Calculated properties

junction between InxGa1−xAs (x = 0.5625) and In0.4375Al0.5625As0.5P0.5, coherently strained to (001)-oriented InP; HSE06 + SOC; conduction band offset of In0.4375Al0.5625As0.5P0.5 with respect to In0.5625Ga0.4375As: 0.729 eV; valence band offset of In0.5625Ga0.4375As with respect to In0.4375Al0.5625As0.5P0.5: 0.421 eV; calculated E_g(In0.5625Ga0.4375As): 0.601 eV; calculated E_g(In0.4375Al0.5625As0.5P0.5): 1.75 eV
junction between In0.1875Ga0.8125As0.25Sb0.75 and Al0.5Ga0.5As0.1875Sb0.8125, coherently strained to (001)-oriented GaSb; HSE06 + SOC; conduction band offset of Al0.5Ga0.5As0.1875Sb0.8125 with respect to In0.1875Ga0.8125As0.25Sb0.75: 0.613 eV; valence band offset of In0.1875Ga0.8125As0.25Sb0.75 with respect to Al0.5Ga0.5As0.1875Sb0.8125: 0.196 eV; calculated E_g(In0.1875Ga0.8125As0.25Sb0.75): 0.313 eV; calculated E_g(Al0.5Ga0.5As0.1875Sb0.8125): 1.12 eV
junction between InxGa1−xN (x = 0.1875) and AlxGa1−xN (x = 0.875), coherently strained to (0001)-oriented Al0.1875Ga0.8125N; HSE06 + SOC; conduction band offset of Al0.875Ga0.125N with respect to In0.1875Ga0.8125N: 1.69 eV; calculated E_g(In0.1875Ga0.8125N): 2.39 eV; calculated E_g(Al0.875Ga0.125N): 4.90 eV
junction between Si and Si1−xGex (x = 0.84375), coherently strained to (001)-oriented Ge0.99Sn0.01; HSE06 + SOC; conduction band offset of Si0.15625Ge0.84375 with respect to Si: 0.804 eV; valence band offset of Si with respect to Si0.15625Ge0.84375: -0.422 eV; calculated E_g(Si): 0.442 eV; calculated E_g(Si0.15625Ge0.84375): 0.824 eV
junction between GaN and AlN, coherently strained to (10−10)-oriented Al0.5Ga0.5N; HSE06 + SOC; conduction band offset of AlN with respect to GaN: 1.19 eV; calculated E_g(GaN): 3.38 eV; calculated E_g(AlN): 5.47 eV [measured: the interface of GaN with AlN: conduction band offset = 2.05 eV (in size, along [0001])]
junction between InAs1−xSbx (x = 0.0625) and InxAl1−xAs (x = 0.5625), coherently strained to (001)-oriented GaSb; HSE06 + SOC; conduction band offset of In0.5625Al0.4375As with respect to InAs0.9375Sb0.0625: 0.536 eV; valence band offset of InAs0.9375Sb0.0625 with respect to In0.5625Al0.4375As: 0.143 eV; calculated E_g(InAs0.9375Sb0.0625): 0.208 eV; calculated E_g(In0.5625Al0.4375As): 0.887 eV
junction between In0.4375Ga0.5625As0.9375Sb0.0625 and Al0.6875Ga0.3125As0.5Sb0.5, coherently strained to (001)-oriented InP; HSE06 + SOC; conduction band offset of Al0.6875Ga0.3125As0.5Sb0.5 with respect to In0.4375Ga0.5625As0.9375Sb0.0625: 1.03 eV; valence band offset of In0.4375Ga0.5625As0.9375Sb0.0625 with respect to Al0.6875Ga0.3125As0.5Sb0.5: -0.00855 eV; calculated E_g(In0.4375Ga0.5625As0.9375Sb0.0625): 0.539 eV; calculated E_g(Al0.6875Ga0.3125As0.5Sb0.5): 1.56 eV
junction between InAs1−xPx (x = 0.6875) and Si0.125Ge0.75Sn0.125, coherently strained to (110)-oriented In0.875Ga0.125P; HSE06 + SOC (remark: this method failed a lab check: barrier for electrons); conduction band offset of Si0.125Ge0.75Sn0.125 with respect to InAs0.3125P0.6875: -0.0171 eV
junction between CaSnO3 and PbTiO3, coherently strained to (001)-oriented LSAT; a dielectric-dependent hybrid + SOC (remark: this method failed a lab check: barrier for electrons); conduction band offset of PbTiO3 with respect to CaSnO3: -1.01 eV
junction between GaAs1−xSbx (x = 0.25) and AlAs, coherently strained to (001)-oriented AlAs0.875Sb0.125; HSE06 + SOC; conduction band offset of AlAs with respect to GaAs0.75Sb0.25: 0.149 eV; valence band offset of GaAs0.75Sb0.25 with respect to AlAs: 0.862 eV; calculated E_g(GaAs0.75Sb0.25): 0.887 eV; calculated E_g(AlAs): 1.90 eV
GaAs0.4375Sb0.5625/In0.25Al0.75As on In0.125Ga0.875As(001); HSE06 + SOC; conduction band offset of In0.25Al0.75As with respect to GaAs0.4375Sb0.5625: 0.0520 eV; valence band offset of GaAs0.4375Sb0.5625 with respect to In0.25Al0.75As: 1.03 eV; calculated E_g(GaAs0.4375Sb0.5625): 0.791 eV; calculated E_g(In0.25Al0.75As): 1.88 eV
junction between β-Al0.25In0.25Ga1.5O3 and β-(AlxIn1−x)2O3 (x = 0.75), coherently strained to (010)-oriented β-Al0.75In0.5Ga0.75O3; a dielectric-dependent hybrid + SOC; conduction band offset of β-Al1.5In0.5O3 with respect to β-Al0.25In0.25Ga1.5O3: 0.820 eV; calculated E_g(β-Al0.25In0.25Ga1.5O3): 4.91 eV; calculated E_g(β-Al1.5In0.5O3): 5.98 eV
junction between InxGa1−xAs (x = 0.125) and AlP, coherently strained to (110)-oriented GaAs0.3125P0.6875; HSE06 + SOC; conduction band offset of AlP with respect to In0.125Ga0.875As: -0.305 eV; valence band offset of In0.125Ga0.875As with respect to AlP: 1.35 eV; calculated E_g(In0.125Ga0.875As): 1.17 eV; calculated E_g(AlP): 2.21 eV
GaSb/In0.0625Al0.9375As on In0.54Al0.46As(110); HSE06 + SOC; conduction band offset of In0.0625Al0.9375As with respect to GaSb: 0.0786 eV; valence band offset of GaSb with respect to In0.0625Al0.9375As: 1.30 eV; calculated E_g(GaSb): 0.404 eV; calculated E_g(In0.0625Al0.9375As): 1.78 eV
junction between MgTe and MgSe1−xTex (x = 0.75), coherently strained to (001)-oriented MgSe0.25Te0.75; HSE06 + SOC; conduction band offset of MgSe0.25Te0.75 with respect to MgTe: -0.304 eV; valence band offset of MgTe with respect to MgSe0.25Te0.75: 0.127 eV; calculated E_g(MgTe): 3.02 eV; calculated E_g(MgSe0.25Te0.75): 2.84 eV
junction between Hg0.625Zn0.375S0.125Te0.875 and Cd0.875Mg0.125Se0.375Te0.625, coherently strained to (001)-oriented CdTe; HSE06 + SOC; conduction band offset of Cd0.875Mg0.125Se0.375Te0.625 with respect to Hg0.625Zn0.375S0.125Te0.875: 0.425 eV; valence band offset of Hg0.625Zn0.375S0.125Te0.875 with respect to Cd0.875Mg0.125Se0.375Te0.625: 0.460 eV; calculated E_g(Hg0.625Zn0.375S0.125Te0.875): 0.349 eV; calculated E_g(Cd0.875Mg0.125Se0.375Te0.625): 1.23 eV
junction between AlAs1−xPx (x = 0.375) and HgxZn1−xS (x = 0.5), coherently strained to (110)-oriented Ge; HSE06 + SOC (remark: this method failed a lab check: barrier for electrons); conduction band offset of Hg0.5Zn0.5S with respect to AlAs0.625P0.375: -0.926 eV
junction between InxAl1−xP (x = 0.6875) and ZnSe, coherently strained to (110)-oriented Ge; HSE06 + SOC (remark: this method failed a lab check: barrier for electrons); conduction band offset of ZnSe with respect to In0.6875Al0.3125P: -0.128 eV
Ge/Al0.75Ga0.25As on GaAs(110); HSE06 + SOC (remark: this method failed a lab check: barrier for electrons); conduction band offset of Al0.75Ga0.25As with respect to Ge: 0.151 eV
junction between Al0.0625Ga0.9375As0.4375Sb0.5625 and In0.4375Al0.5625As0.875Sb0.125, coherently strained to (001)-oriented InP; HSE06 + SOC; conduction band offset of In0.4375Al0.5625As0.875Sb0.125 with respect to Al0.0625Ga0.9375As0.4375Sb0.5625: 0.0114 eV; valence band offset of Al0.0625Ga0.9375As0.4375Sb0.5625 with respect to In0.4375Al0.5625As0.875Sb0.125: 0.539 eV; calculated E_g(Al0.0625Ga0.9375As0.4375Sb0.5625): 0.777 eV; calculated E_g(In0.4375Al0.5625As0.875Sb0.125): 1.33 eV
junction between GaAs0.4375P0.4375Sb0.125 and InxAl1−xP (x = 0.4375), coherently strained to (001)-oriented GaAs; HSE06 + SOC; conduction band offset of In0.4375Al0.5625P with respect to GaAs0.4375P0.4375Sb0.125: -0.137 eV; valence band offset of GaAs0.4375P0.4375Sb0.125 with respect to In0.4375Al0.5625P: 0.822 eV; calculated E_g(GaAs0.4375P0.4375Sb0.125): 1.49 eV; calculated E_g(In0.4375Al0.5625P): 2.18 eV
junction between InxGa1−xAs (x = 0.75) and In0.3125Al0.6875As0.9375P0.0625, coherently strained to (001)-oriented In0.25Al0.75As; HSE06 + SOC; conduction band offset of In0.3125Al0.6875As0.9375P0.0625 with respect to In0.75Ga0.25As: 0.959 eV; valence band offset of In0.75Ga0.25As with respect to In0.3125Al0.6875As0.9375P0.0625: 0.499 eV; calculated E_g(In0.75Ga0.25As): 0.468 eV; calculated E_g(In0.3125Al0.6875As0.9375P0.0625): 1.93 eV
In0.375Ga0.625As/In0.125Al0.875As on In0.125Ga0.875As(001); HSE06 + SOC; conduction band offset of In0.125Al0.875As with respect to In0.375Ga0.625As: 0.598 eV; valence band offset of In0.375Ga0.625As with respect to In0.125Al0.875As: 0.560 eV; calculated E_g(In0.375Ga0.625As): 0.792 eV; calculated E_g(In0.125Al0.875As): 1.95 eV
junction between Si1−xGex (x = 0.21875) and Ge1−xSnx (x = 0.03125), coherently strained to (110)-oriented Si0.5Ge0.5; HSE06 + SOC; conduction band offset of Ge0.96875Sn0.03125 with respect to Si0.78125Ge0.21875: 0.188 eV; valence band offset of Si0.78125Ge0.21875 with respect to Ge0.96875Sn0.03125: -0.776 eV; calculated E_g(Si0.78125Ge0.21875): 0.988 eV; calculated E_g(Ge0.96875Sn0.03125): 0.400 eV